Computed values

Q: What does MACE-MPA-0 (machine-learned potential) give for tetragonal Y<sub>2</sub>ScInN<sub>4</sub> in P4/mmm?
A: The min. optical phonon freq. at Γ (imag. as negative) is -191.0 1/cm.

Q: What does GGA-PBEsol give for tetragonal Cs<sub>2</sub>AsCl<sub>5</sub> in I4mm (at the lattice parameters of Fr<sub>2</sub>AsCl<sub>5</sub>)?
A: The min. optical phonon freq. at Γ (imag. as negative) is 34.31 1/cm, the one-third of the trace of the high-frequency dielectric tensor is 2.877, the polarization-averaged long-wavelength refractive index is 1.696 and the birefringence (n<sub>e</sub> − n<sub>o</sub>) is -0.133.

Q: What does r²SCAN give for tetragonal MgCuP in P4/nmm?
A: The min. optical phonon freq. at Γ (imag. as negative) is 100.2 1/cm.

Task: estimate the r²SCAN result for monoclinic Cs<sub>2</sub>YSbTe<sub>4</sub> in P2/m.
Answer: min. optical phonon freq. at Γ (imag. as negative) 31.32 1/cm, one-third of the trace of the high-frequency dielectric tensor 8.027 and polarization-averaged long-wavelength refractive index 2.833